We ran r2SCAN+rVV10 on In2GeS [I-42d] and found that its pressure shift rate of the highest-frequency vibrational mode is 7.0 cm-1/GPa, its mode Grüneisen parameter of the highest-frequency phonon is 1.53, its min. Grüneisen γ (modes ≥ 50 cm-1) is -0.3 and its bulk modulus of elasticity is 54 GPa.
When α-Zn2SiO4 is calculated with DFT-r2SCAN, the pressure shift rate of the highest-frequency vibrational mode is 6.8 cm-1/GPa, the mode Grüneisen parameter of the highest-frequency phonon is 0.95, the min. Grüneisen γ (modes ≥ 50 cm-1) is -3.5 and the bulk modulus of elasticity is 137 GPa.